Relaxed structures from a DFT study of As on B's site at the coherent twin boundary on (111) in BAs (F-43m); a rotation twin

They can include metastable forms, forms that only their symmetry keeps from distorting, and reference structures, such as a clean host or a free molecule. Many lattices were held, and may come from another functional. Learned potentials proposed many of the starting structures, and made any amorphous part.

A periodic cell with the fault and a point defect at one site (145 As and 143 B atoms), relaxed in r2SCAN:
288
Lattice="10.1538 -5.8623 0 0 11.7246 0 0 0 33.2042" pbc="T T T"
As 5.068 -2.926 2.029
As 8.46 -2.932 2.04
As 3.386 0 2.041
As 6.77 0 2.045
As 1.694 2.93 2.041
As 5.086 2.935 2.032
As 8.463 2.929 2.041
As 0.001 5.85 2.03
As 3.386 5.862 2.045
As 6.769 5.863 2.041
As 1.692 8.791 2.041
As 0.001 -0.001 2.05
B 6.755 -3.9 2.707
B 1.693 -0.978 2.739
B 5.075 -0.976 2.732
B 8.463 -0.981 2.732
B 0.001 1.954 2.739
B 3.398 1.961 2.711
B 6.772 1.955 2.733
B 1.693 4.882 2.732
B 5.08 4.886 2.733
B 8.463 4.885 2.74
B 0.001 7.798 2.708
B 3.383 7.817 2.732
As 5.075 -0.974 4.806
As 8.46 -0.982 4.806
As -0.001 1.955 4.815
As 3.408 1.967 4.776
As 6.773 1.954 4.807
As 1.695 4.88 4.806
As 5.08 4.887 4.807
As 8.462 4.885 4.816
As 0 7.785 4.772
As 3.38 7.815 4.806
As 6.742 7.831 4.771
As 1.694 10.745 4.815
B 8.422 -4.862 5.451
B 3.388 -1.957 5.504
B 6.763 -1.949 5.496
B 1.726 0.995 5.457
B 5.084 0.979 5.497
B 8.46 0.968 5.497
B 0 3.911 5.505
B 3.39 3.912 5.497
B 6.768 3.907 5.505
B 1.694 6.83 5.496
B 5.069 6.841 5.497
B 0.001 9.724 5.452
As 8.157 -4.701 7.471
As 1.969 1.136 7.486
As 0.008 9.415 7.472
As 3.387 -1.956 7.579
As 6.739 -1.919 7.574
As 8.446 0.935 7.575
As 5.116 0.985 7.574
As 0.001 3.91 7.579
As 3.412 3.937 7.574
As 6.772 3.908 7.579
As 1.708 6.794 7.574
As 5.034 6.845 7.575
As 10.136 5.853 8.243
B 5.075 -2.929 8.27
B 8.42 -2.864 8.276
B 3.455 0.002 8.277
B 6.764 0 8.275
B 5.082 2.933 8.269
B 8.431 2.865 8.275
B 1.731 2.989 8.277
B 0.002 5.858 8.269
B 3.382 5.856 8.275
B 6.697 5.867 8.275
B 1.73 8.722 8.276
As 5.077 -2.93 10.365
As 8.448 -2.926 10.369
As 3.396 0.007 10.371
As 6.768 0 10.367
As 1.705 2.936 10.371
As 5.078 2.931 10.365
As 8.465 2.918 10.368
As 0.002 5.86 10.365
As 3.385 5.86 10.367
As 6.761 5.87 10.368
As 1.691 8.778 10.369
As 0.004 0.002 10.673
B 8.427 -4.865 11.103
B 3.384 -1.955 11.057
B 6.764 -1.951 11.07
B 1.731 0.998 11.107
B 5.083 0.98 11.07
B 8.463 0.971 11.069
B 0 3.906 11.057
B 3.391 3.91 11.07
B 6.771 3.909 11.056
B 1.693 6.832 11.07
B 5.073 6.842 11.069
B 0.002 9.73 11.103
As 3.386 -1.955 13.132
As 6.765 -1.952 13.14
As 5.082 0.98 13.141
As 8.464 0.972 13.14
As 0.001 3.908 13.131
As 3.391 3.91 13.141
As 6.771 3.908 13.13
As 1.693 6.833 13.14
As 5.074 6.842 13.14
As 8.443 -4.874 13.167
As 1.715 0.989 13.169
As 0.002 9.747 13.167
B 6.753 -3.898 13.847
B 1.697 -0.979 13.831
B 5.076 -0.975 13.826
B 8.461 -0.98 13.826
B 0.001 1.958 13.831
B 3.404 1.964 13.849
B 6.774 1.954 13.826
B 1.694 4.882 13.826
B 5.08 4.887 13.826
B 8.459 4.883 13.83
B 0.002 7.796 13.847
B 3.383 7.816 13.826
As 6.763 -3.904 15.91
As 1.695 -0.978 15.903
As 5.076 -0.977 15.899
As 8.463 -0.979 15.899
As 0.001 1.956 15.902
As 3.393 1.958 15.912
As 6.772 1.955 15.899
As 1.693 4.883 15.899
As 5.08 4.886 15.899
As 8.461 4.884 15.902
As 0.001 7.808 15.911
As 3.385 7.817 15.899
B 5.073 -2.929 16.596
B 8.461 -2.931 16.592
B 0.001 0 16.588
B 3.387 0.001 16.593
B 6.77 0 16.587
B 1.695 2.931 16.593
B 5.083 2.934 16.596
B 8.463 2.929 16.592
B 0.001 5.857 16.596
B 3.386 5.862 16.587
B 6.769 5.863 16.592
B 1.693 8.791 16.592
As 5.076 -2.93 18.665
As 8.463 -2.931 18.663
As 0.001 0 18.66
As 3.386 0 18.663
As 6.771 0 18.66
As 1.694 2.931 18.663
As 5.081 2.932 18.665
As 8.463 2.931 18.663
As 0.001 5.859 18.665
As 3.386 5.862 18.66
As 6.77 5.862 18.663
As 1.694 8.793 18.663
B 8.463 -4.886 19.351
B 3.385 -1.954 19.354
B 6.77 -1.954 19.351
B 1.693 0.977 19.351
B 5.079 0.977 19.351
B 8.463 0.976 19.351
B 0.001 3.906 19.354
B 3.387 3.908 19.351
B 6.772 3.909 19.354
B 1.694 6.838 19.351
B 5.077 6.839 19.351
B 0.001 9.77 19.351
As 8.463 -4.886 21.422
As 3.386 -1.954 21.423
As 6.771 -1.954 21.422
As 1.694 0.977 21.422
As 5.079 0.977 21.422
As 8.463 0.977 21.422
As 0.002 3.907 21.423
As 3.386 3.908 21.422
As 6.772 3.909 21.423
As 1.694 6.839 21.422
As 5.078 6.839 21.422
As 0.002 9.771 21.422
B 6.771 -3.908 22.111
B 1.694 -0.977 22.112
B 5.078 -0.977 22.112
B 8.463 -0.977 22.112
B 0.002 1.954 22.112
B 3.386 1.954 22.111
B 6.771 1.954 22.112
B 1.694 4.885 22.112
B 5.079 4.885 22.112
B 8.463 4.885 22.112
B 0.001 7.816 22.111
B 3.386 7.816 22.112
As 6.771 -3.908 24.18
As 1.694 -0.977 24.181
As 5.079 -0.977 24.181
As 8.463 -0.977 24.181
As 0.002 1.954 24.181
As 3.387 1.954 24.181
As 6.771 1.954 24.181
As 1.694 4.885 24.181
As 5.079 4.885 24.181
As 8.464 4.885 24.181
As 0.002 7.816 24.181
As 3.387 7.816 24.181
B 5.079 -2.931 24.871
B 8.463 -2.931 24.871
B 0.002 0 24.871
B 3.386 0 24.871
B 6.771 0 24.871
B 1.694 2.931 24.871
B 5.079 2.931 24.871
B 8.464 2.931 24.871
B 0.002 5.862 24.871
B 3.386 5.862 24.871
B 6.771 5.862 24.871
B 1.694 8.793 24.871
As 5.078 -2.931 26.963
As 8.463 -2.931 26.963
As 0.001 0 26.962
As 3.386 0 26.963
As 6.771 0 26.963
As 1.694 2.931 26.963
As 5.078 2.931 26.963
As 8.463 2.931 26.963
As 0.002 5.862 26.963
As 3.386 5.862 26.963
As 6.771 5.862 26.963
As 1.694 8.793 26.963
B 6.771 -3.908 27.658
B 1.693 -0.977 27.657
B 5.079 -0.977 27.657
B 8.463 -0.977 27.657
B 0.002 1.953 27.657
B 3.386 1.954 27.658
B 6.771 1.954 27.657
B 1.694 4.885 27.657
B 5.078 4.885 27.657
B 8.464 4.886 27.657
B 0.002 7.816 27.658
B 3.386 7.816 27.657
As 6.771 -3.908 29.726
As 1.693 -0.977 29.723
As 5.078 -0.977 29.724
As 8.463 -0.977 29.724
As 0.001 1.953 29.723
As 3.386 1.954 29.726
As 6.771 1.954 29.724
As 1.694 4.885 29.724
As 5.078 4.885 29.724
As 8.463 4.885 29.724
As 0.001 7.816 29.726
As 3.386 7.816 29.724
B 8.463 -4.886 30.415
B 3.384 -1.953 30.41
B 6.771 -1.954 30.414
B 1.693 0.977 30.415
B 5.079 0.977 30.414
B 8.463 0.977 30.414
B 0.002 3.906 30.41
B 3.386 3.908 30.414
B 6.772 3.909 30.411
B 1.694 6.839 30.414
B 5.078 6.839 30.414
B 0.001 9.771 30.415
As 8.463 -4.886 32.486
As 3.383 -1.953 32.479
As 6.77 -1.954 32.485
As 1.693 0.976 32.486
As 5.079 0.977 32.485
As 8.463 0.976 32.485
As 0.001 3.904 32.479
As 3.386 3.908 32.485
As 6.773 3.909 32.48
As 1.693 6.838 32.485
As 5.077 6.839 32.485
As 0.001 9.771 32.486
B 5.072 -2.928 33.167
B 8.464 -2.932 33.174
B 0.001 0 33.179
B 3.385 -0.001 33.174
B 6.771 0 33.177
B 1.693 2.93 33.174
B 5.083 2.934 33.169
B 8.462 2.932 33.174
B 0.001 5.855 33.167
B 3.386 5.862 33.177
B 6.771 5.861 33.174
B 1.694 8.794 33.174

A periodic cell with the fault and a point defect at one site (145 As and 143 B atoms), relaxed in r2SCAN:
288
Lattice="10.1538 -5.8623 0 0 11.7246 0 0 0 33.2042" pbc="T T T"
As 10.153 -5.861 2.048
As 5.074 -2.93 2.042
As 8.46 -2.931 2.046
As 3.382 0.001 2.047
As 6.767 0.002 2.042
As 10.152 0 2.042
As 1.691 2.932 2.047
As 5.075 2.932 2.046
As 8.461 2.932 2.042
As 3.383 5.862 2.042
As 6.768 5.864 2.042
As 1.691 8.795 2.046
B 6.766 -3.906 2.73
B 1.691 -0.975 2.74
B 5.076 -0.976 2.733
B 8.457 -0.975 2.73
B 0 1.954 2.74
B 3.382 1.954 2.74
B 6.77 1.957 2.73
B 10.153 1.953 2.73
B 1.691 4.887 2.733
B 5.078 4.887 2.73
B 8.459 4.886 2.733
B 3.383 7.815 2.73
As 6.763 -3.905 4.799
As 1.691 -0.975 4.814
As 5.076 -0.977 4.804
As 8.455 -0.974 4.799
As 0 1.954 4.814
As 3.381 1.954 4.813
As 6.772 1.958 4.799
As 10.152 1.95 4.799
As 1.69 4.887 4.803
As 5.08 4.888 4.799
As 8.459 4.885 4.804
As 3.383 7.812 4.799
B 6.767 -1.953 5.496
B 10.144 -1.947 5.485
B 1.691 0.978 5.521
B 5.084 0.982 5.485
B 8.46 0.978 5.491
B 3.39 3.915 5.485
B 6.768 3.909 5.497
B 10.151 3.9 5.485
B 1.691 6.84 5.497
B 5.075 6.84 5.491
B 8.451 6.844 5.485
B 3.384 9.762 5.485
As 10.137 -1.936 7.548
As 5.097 0.981 7.548
As 3.397 3.926 7.548
As 10.145 3.888 7.549
As 8.438 6.844 7.549
As 3.39 9.749 7.548
As 6.765 -1.953 7.571
As 1.691 0.978 7.618
As 8.46 0.978 7.563
As 6.769 3.909 7.572
As 1.69 6.838 7.571
As 5.076 6.84 7.563
B 3.439 -0.033 8.223
B 1.69 2.997 8.222
B 10.098 5.831 8.224
B 8.46 -2.931 8.257
B 6.776 0.002 8.262
B 10.146 0.008 8.262
B 5.074 2.931 8.257
B 8.456 2.923 8.262
B 3.389 5.87 8.262
B 6.759 5.864 8.262
B 1.69 8.795 8.257
B 5.079 8.785 8.262
As 3.697 -0.185 10.239
As 1.687 3.295 10.24
As 9.85 5.689 10.245
As 8.461 -2.932 10.353
As 6.811 -0.004 10.36
As 10.134 0.043 10.359
As 5.071 2.929 10.353
As 8.434 2.898 10.36
As 3.4 5.903 10.36
As 6.725 5.857 10.36
As 1.69 8.796 10.353
As 5.103 8.758 10.359
As 1.698 0.981 11.007
B 6.772 -1.957 11.055
B 10.114 -1.889 11.059
B 5.147 0.976 11.059
B 8.461 0.979 11.067
B 10.116 3.848 11.06
B 6.761 3.905 11.054
B 3.417 3.972 11.059
B 1.69 6.846 11.055
B 5.077 6.84 11.067
B 8.388 6.839 11.06
B 3.42 9.706 11.059
As 6.772 -1.956 13.129
As 10.15 -1.946 13.132
As 5.082 0.975 13.132
As 8.46 0.978 13.136
As 3.385 3.916 13.132
As 6.763 3.906 13.129
As 10.147 3.903 13.132
As 1.691 6.845 13.129
As 5.075 6.84 13.136
As 8.452 6.838 13.132
As 3.388 9.765 13.131
As 1.69 0.977 13.421
B 5.079 -0.979 13.823
B 8.459 -0.975 13.829
B 6.769 1.955 13.828
B 10.151 1.953 13.829
B 1.691 4.89 13.823
B 5.076 4.887 13.828
B 8.456 4.883 13.823
B 3.384 7.815 13.829
B 6.766 7.817 13.829
B 10.118 -3.888 13.866
B 3.416 1.974 13.866
B 1.691 10.709 13.866
As 6.766 -3.906 15.903
As 10.132 -3.896 15.93
As 5.078 -0.978 15.897
As 8.458 -0.975 15.903
As 3.403 1.966 15.93
As 6.77 1.956 15.903
As 10.153 1.952 15.903
As 1.691 4.888 15.897
As 5.078 4.886 15.903
As 8.458 4.884 15.898
As 3.383 7.814 15.903
As 1.691 10.724 15.93
B 8.444 -2.922 16.612
B 3.387 -0.002 16.594
B 6.767 0.001 16.591
B 10.152 -0.001 16.591
B 1.691 2.936 16.594
B 5.091 2.94 16.612
B 8.461 2.931 16.591
B 3.384 5.862 16.591
B 6.768 5.864 16.591
B 10.148 5.86 16.594
B 1.691 8.776 16.612
B 5.074 8.794 16.591
As 5.075 -2.93 18.664
As 8.453 -2.927 18.676
As 3.385 -0.001 18.666
As 6.767 0.001 18.664
As 10.152 0 18.664
As 1.691 2.934 18.666
As 5.082 2.936 18.676
As 8.461 2.932 18.664
As 3.383 5.862 18.664
As 6.769 5.863 18.664
As 10.15 5.862 18.666
As 1.691 8.786 18.676
B 8.458 -4.884 19.357
B 6.763 -1.951 19.361
B 10.151 -1.953 19.357
B 1.691 0.978 19.352
B 5.077 0.978 19.357
B 8.46 0.977 19.353
B 3.385 3.91 19.357
B 6.772 3.911 19.361
B 10.152 3.907 19.357
B 1.691 6.835 19.361
B 5.075 6.84 19.353
B 3.383 9.769 19.357
As 8.46 -4.885 21.427
As 3.383 -1.953 21.427
As 6.765 -1.952 21.429
As 10.152 -1.953 21.427
As 1.691 0.978 21.425
As 5.076 0.978 21.427
As 8.46 0.978 21.425
As 3.383 3.91 21.427
As 6.77 3.911 21.429
As 10.152 3.909 21.427
As 1.691 6.837 21.429
As 5.075 6.84 21.425
B 6.767 -3.907 22.116
B 10.152 -3.907 22.115
B 1.691 -0.976 22.115
B 5.074 -0.976 22.118
B 8.459 -0.976 22.116
B 3.383 1.955 22.115
B 6.768 1.955 22.116
B 10.152 1.954 22.116
B 1.69 4.885 22.119
B 5.076 4.887 22.116
B 8.461 4.887 22.119
B 3.383 7.816 22.116
As 6.767 -3.907 24.185
As 10.153 -3.907 24.185
As 1.691 -0.976 24.185
As 5.075 -0.976 24.186
As 8.46 -0.976 24.185
As 3.383 1.955 24.185
As 6.768 1.955 24.185
As 10.152 1.955 24.185
As 1.691 4.885 24.186
As 5.076 4.887 24.185
As 8.461 4.887 24.187
As 3.383 7.817 24.185
B 10.152 -5.861 24.876
B 5.075 -2.93 24.876
B 8.46 -2.93 24.875
B 3.383 0.001 24.876
B 6.768 0.001 24.876
B 10.152 0.001 24.876
B 1.691 2.932 24.876
B 5.075 2.932 24.875
B 8.46 2.932 24.876
B 3.383 5.863 24.876
B 6.768 5.863 24.876
B 1.691 8.794 24.875
As 10.153 -5.861 26.968
As 5.076 -2.93 26.968
As 8.46 -2.93 26.967
As 3.383 0.001 26.968
As 6.768 0.001 26.968
As 10.152 0.001 26.968
As 1.691 2.932 26.968
As 5.075 2.932 26.967
As 8.46 2.932 26.968
As 3.383 5.863 26.968
As 6.768 5.863 26.968
As 1.691 8.795 26.967
B 6.768 -3.907 27.662
B 10.153 -3.907 27.662
B 1.691 -0.976 27.662
B 5.076 -0.976 27.662
B 8.46 -0.976 27.662
B 3.383 1.955 27.662
B 6.768 1.955 27.662
B 10.153 1.956 27.662
B 1.691 4.886 27.662
B 5.075 4.886 27.662
B 8.46 4.886 27.662
B 3.383 7.818 27.662
As 6.768 -3.907 29.729
As 10.152 -3.907 29.729
As 1.691 -0.976 29.729
As 5.075 -0.976 29.729
As 8.46 -0.976 29.729
As 3.383 1.955 29.729
As 6.767 1.955 29.729
As 10.152 1.956 29.729
As 1.691 4.886 29.729
As 5.075 4.886 29.729
As 8.46 4.886 29.729
As 3.383 7.818 29.729
B 8.461 -4.884 30.418
B 3.383 -1.953 30.418
B 6.768 -1.953 30.418
B 10.152 -1.953 30.418
B 1.691 0.978 30.419
B 5.075 0.978 30.418
B 8.46 0.978 30.418
B 3.383 3.909 30.418
B 6.767 3.909 30.418
B 10.153 3.91 30.418
B 1.691 6.841 30.418
B 5.075 6.841 30.418
As 8.461 -4.884 32.488
As 3.383 -1.953 32.489
As 6.768 -1.953 32.489
As 10.152 -1.954 32.488
As 1.691 0.978 32.49
As 5.075 0.978 32.488
As 8.46 0.978 32.488
As 3.383 3.909 32.489
As 6.767 3.909 32.489
As 10.153 3.91 32.489
As 1.691 6.841 32.489
As 5.075 6.84 32.488
B 10.153 -5.861 33.18
B 5.075 -2.93 33.177
B 8.461 -2.931 33.179
B 3.383 0.001 33.18
B 6.767 0.001 33.177
B 10.152 0.001 33.176
B 1.691 2.932 33.18
B 5.075 2.932 33.179
B 8.461 2.933 33.176
B 3.383 5.863 33.176
B 6.768 5.864 33.176
B 1.691 8.795 33.179

A periodic cell with the fault and a point defect at one site (145 As and 143 B atoms), relaxed in r2SCAN:
288
Lattice="10.1538 -5.8623 0 0 11.7246 0 0 0 33.2042" pbc="T T T"
As 8.438 -2.916 2.008
As 0.003 0.001 2.048
As 3.386 0 2.048
As 6.769 0.003 2.043
As 1.694 2.931 2.048
As 5.103 2.945 2.01
As 8.467 2.932 2.043
As 0 5.859 2.043
As 3.388 5.859 2.043
As 6.773 5.865 2.044
As 1.694 8.764 2.008
As 5.075 8.793 2.043
B 6.765 -3.906 2.735
B 10.12 -3.887 2.686
B 5.08 -0.978 2.741
B 8.458 -0.973 2.734
B 3.42 1.973 2.689
B 6.777 1.957 2.734
B 1.694 4.887 2.741
B 5.084 4.889 2.734
B 8.463 4.885 2.741
B 0 7.81 2.734
B 3.388 7.809 2.733
B 1.695 10.707 2.686
As 9.839 -3.72 4.7
As 3.683 2.126 4.709
As 1.699 10.38 4.701
As 5.081 -0.978 4.818
As 8.434 -0.944 4.813
As 10.141 1.915 4.814
As 6.809 1.962 4.813
As 1.694 4.887 4.818
As 5.104 4.915 4.813
As 8.463 4.885 4.817
As 3.4 7.775 4.813
As 6.729 7.823 4.815
As 1.683 0.971 5.441
B 6.768 -1.952 5.508
B 10.119 -1.887 5.513
B 5.148 0.975 5.513
B 8.459 0.977 5.51
B 10.119 3.847 5.512
B 6.775 3.91 5.507
B 3.419 3.97 5.513
B 1.694 6.835 5.508
B 5.076 6.836 5.51
B 8.391 6.839 5.512
B 3.426 9.706 5.513
As 6.767 -1.954 7.583
As 10.149 -1.949 7.585
As 5.085 0.979 7.585
As 8.461 0.977 7.582
As 3.391 3.913 7.586
As 6.772 3.909 7.583
As 1.692 6.836 7.583
As 5.077 6.838 7.582
As 8.456 6.841 7.585
As -0.001 9.763 7.585
As 3.387 9.762 7.585
As 1.694 0.977 7.84
B 8.46 -2.931 8.278
B 3.415 -0.018 8.313
B 6.773 0 8.28
B 10.151 0.003 8.28
B 5.08 2.932 8.279
B 8.461 2.927 8.28
B 1.693 2.965 8.313
B 10.125 5.845 8.314
B 3.387 5.864 8.28
B 6.766 5.863 8.28
B 1.693 8.79 8.278
B 5.079 8.789 8.28
As 8.463 -2.933 10.374
As 3.403 -0.012 10.402
As 6.773 -0.003 10.374
As 5.076 2.929 10.375
As 8.459 2.927 10.374
As 1.693 2.951 10.402
As -0.001 5.865 10.374
As 3.386 5.865 10.374
As 6.766 5.86 10.374
As 10.136 5.85 10.402
As 1.693 8.793 10.375
As 5.08 8.789 10.374
B 6.771 -1.957 11.07
B 10.148 -1.947 11.08
B 1.692 0.976 11.07
B 5.087 0.977 11.08
B 8.461 0.976 11.07
B 3.391 3.915 11.08
B 6.768 3.906 11.07
B 10.15 3.897 11.08
B 1.692 6.839 11.07
B 5.077 6.838 11.07
B 8.451 6.839 11.08
B 3.389 9.759 11.08
As 6.77 -1.956 13.139
As 10.151 -1.953 13.145
As 1.693 0.975 13.142
As 5.081 0.977 13.145
As 8.462 0.975 13.14
As 3.388 3.909 13.145
As 6.769 3.907 13.139
As 1.692 6.838 13.139
As 5.077 6.838 13.14
As 8.458 6.839 13.145
As 0 9.764 13.145
As 3.386 9.765 13.145
B 10.153 -3.909 13.83
B 5.078 -0.979 13.83
B 8.459 -0.978 13.832
B 3.386 1.953 13.83
B 6.772 1.954 13.832
B 1.693 4.884 13.83
B 5.079 4.885 13.832
B 8.461 4.883 13.83
B 0 7.812 13.832
B 3.385 7.812 13.832
B 6.767 7.816 13.832
B 1.693 10.744 13.83
As 5.077 -0.979 15.901
As 8.461 -0.978 15.901
As 0 1.952 15.9
As 3.385 1.952 15.9
As 6.771 1.953 15.901
As 1.693 4.884 15.901
As 5.078 4.884 15.902
As 8.462 4.883 15.9
As 0 7.813 15.902
As 3.385 7.813 15.901
As 6.768 7.815 15.902
As 1.693 10.746 15.9
B 8.461 -2.933 16.589
B 3.385 -0.002 16.589
B 6.769 -0.001 16.591
B 1.693 2.929 16.589
B 5.078 2.93 16.589
B 8.462 2.929 16.59
B 0 5.86 16.591
B 3.385 5.86 16.591
B 6.77 5.861 16.591
B 1.692 8.791 16.589
B 5.076 8.792 16.591
B 0 11.723 16.589
As 8.462 -2.933 18.66
As 3.385 -0.002 18.66
As 6.77 -0.001 18.66
As 1.693 2.929 18.66
As 5.078 2.93 18.66
As 8.463 2.93 18.66
As 0.001 5.86 18.661
As 3.385 5.86 18.661
As 6.77 5.861 18.661
As 1.693 8.792 18.66
As 5.077 8.792 18.661
As 0.001 11.723 18.66
B 8.462 -4.887 19.349
B 6.77 -1.956 19.349
B 1.693 0.975 19.349
B 5.077 0.975 19.349
B 8.462 0.975 19.349
B 0.001 3.906 19.349
B 3.385 3.906 19.349
B 6.77 3.907 19.349
B 1.693 6.837 19.349
B 5.078 6.838 19.349
B 0.001 9.769 19.349
B 3.385 9.769 19.349
As 8.463 -4.887 21.42
As 3.386 -1.956 21.419
As 6.771 -1.955 21.419
As 1.694 0.976 21.419
As 5.078 0.976 21.419
As 8.463 0.976 21.42
As 0.002 3.907 21.42
As 3.386 3.907 21.42
As 6.771 3.907 21.42
As 1.694 6.838 21.419
As 5.078 6.838 21.42
As 0.002 9.769 21.42
B 6.771 -3.91 22.108
B 1.694 -0.979 22.108
B 5.078 -0.978 22.108
B 8.463 -0.979 22.108
B 0.001 1.953 22.108
B 3.386 1.953 22.108
B 6.77 1.953 22.109
B 1.694 4.884 22.109
B 5.078 4.884 22.109
B 8.463 4.884 22.109
B 0.001 7.815 22.109
B 3.386 7.815 22.109
As 6.772 -3.909 24.178
As 1.695 -0.978 24.177
As 5.079 -0.978 24.177
As 8.464 -0.978 24.177
As 0.002 1.953 24.177
As 3.387 1.953 24.177
As 6.771 1.953 24.178
As 1.695 4.884 24.178
As 5.079 4.884 24.178
As 8.464 4.884 24.178
As 0.002 7.815 24.178
As 3.387 7.815 24.178
B 5.079 -2.932 24.867
B 8.464 -2.932 24.868
B 0.003 -0.001 24.867
B 3.386 -0.001 24.867
B 6.771 -0.001 24.867
B 1.694 2.929 24.867
B 5.079 2.93 24.868
B 8.464 2.93 24.868
B 0.002 5.861 24.868
B 3.387 5.861 24.868
B 6.771 5.861 24.868
B 1.694 8.793 24.868
As 5.079 -2.932 26.959
As 8.464 -2.932 26.96
As 0.002 0 26.959
As 3.386 0 26.958
As 6.771 -0.001 26.959
As 1.694 2.93 26.958
As 5.079 2.93 26.96
As 8.464 2.931 26.959
As 0.002 5.862 26.959
As 3.387 5.862 26.959
As 6.771 5.862 26.959
As 1.694 8.793 26.96
B 6.771 -3.909 27.654
B 1.694 -0.977 27.655
B 5.078 -0.977 27.651
B 8.464 -0.977 27.654
B 0.003 1.953 27.655
B 3.386 1.953 27.655
B 6.772 1.953 27.654
B 1.694 4.883 27.651
B 5.079 4.885 27.654
B 8.465 4.886 27.651
B 0.002 7.816 27.654
B 3.387 7.816 27.654
As 6.77 -3.908 29.722
As 1.694 -0.977 29.723
As 5.076 -0.975 29.716
As 8.462 -0.977 29.722
As 0.002 1.954 29.723
As 3.386 1.954 29.723
As 6.772 1.954 29.722
As 1.694 4.882 29.716
As 5.08 4.886 29.722
As 8.466 4.886 29.716
As 0.002 7.815 29.722
As 3.387 7.815 29.722
B 8.464 -4.886 30.41
B 3.387 -1.954 30.41
B 6.765 -1.951 30.404
B 1.694 0.977 30.414
B 5.078 0.977 30.41
B 8.463 0.977 30.412
B 0.003 3.908 30.41
B 3.386 3.908 30.41
B 6.777 3.911 30.404
B 1.694 6.833 30.403
B 5.079 6.839 30.412
B 0.002 9.771 30.41
As 8.463 -4.883 32.481
As 6.761 -1.948 32.47
As 1.695 0.977 32.489
As 5.08 0.979 32.48
As 8.464 0.977 32.485
As 0 3.908 32.48
As 3.388 3.909 32.48
As 6.78 3.914 32.471
As 1.694 6.828 32.47
As 5.079 6.839 32.485
As 0.003 9.769 32.481
As 3.386 9.768 32.48
B 8.448 -2.922 33.147
B 5.093 2.94 33.15
B 1.694 8.776 33.147
B 5.077 -2.93 33.173
B 0.002 0 33.178
B 3.388 0 33.177
B 6.769 0.001 33.173
B 1.695 2.932 33.177
B 8.466 2.933 33.173
B 0.002 5.86 33.173
B 3.387 5.86 33.173
B 6.774 5.864 33.173
